Simulation summary

Ru2Rh3Co3 intermetallic [No. 156], +3% biaxial strain in the (0001) plane; PET-OMat-S (machine-learned potential); energy difference ΔE with respect to the unstrained lattice: 29.97 meV per atom; mean in-plane stress (negative in compression): 11.61 GPa
Li16Sb2N8O [No. 148]; mBJ; conduction-band effective mass: 0.57 m_0